DFT results

Q: What does r2SCAN give for MnIn5 (I4/mcm)?
A: The bulk modulus B is 46 GPa.

Q: What does r2SCAN+rVV10 give for C18H24CuN2O12 (P-1)?
A: The bulk modulus B is 22 GPa.

Q: What does r2SCAN+U give for Rb2KMn2F7 (I4/mmm)?
A: The bulk modulus B is 52 GPa.

Task: estimate the r2SCAN+rVV10 result for C8H12Cl2CuN6 (P21/c).
Answer: bulk modulus B 16 GPa

Q: What does r2SCAN give for LaFeSn (P4/nmm)?
A: The bulk modulus B is 61 GPa.

Task: estimate the r2SCAN result for Mg3IrAl3Ge2 (P-62m).
Answer: bulk modulus B 88 GPa

Task: estimate the r2SCAN result for Pd4Pt2Au (C2/m).
Answer: bulk modulus B 195 GPa

Q: What does r2SCAN give for MgNi11 (C2/m)?
A: The bulk modulus B is 192 GPa.

Q: What does r2SCAN+rVV10 give for CsRb3Cu2As2 (Pm)?
A: The bulk modulus B is 22 GPa.

In the lab, Cu3V2O8 (phase not stated) shows a bulk modulus of 52 GPa.
Task: estimate the r2SCAN result for Cu3V2O8 (P21/c).
Answer: bulk modulus B 80 GPa

Task: estimate the r2SCAN result for Sr2MgPt4Ga3 (P-4m2).
Answer: bulk modulus B 97 GPa

Q: What does r2SCAN+U give for Mg2Mn2Ta2O9 (P-3c1)?
A: The bulk modulus B is 161 GPa.

Q: What does r2SCAN give for HfZr2Ga2 (P4/mbm)?
A: The bulk modulus B is 122 GPa.

Q: What does r2SCAN give for Ti4VB6 (Cmmm)?
A: The bulk modulus B is 231 GPa.

Q: What does r2SCAN+rVV10 give for Sr2AlSiP (P21/m)?
A: The bulk modulus B is 40 GPa.

Task: estimate the r2SCAN result for Sr5Ga6 (Cmmm).
Answer: bulk modulus B 35 GPa